We ran GGA-PBEsol on LiBa2Sr2Bi3O12 (Fmmm) (remark: doubtful: the cell and its end members may not have kept one structure) and found that its energy of mixing from LiBa4Bi3O12 and LiSr4Bi3O12 in the Im-3m structure is 0.495 meV/atom.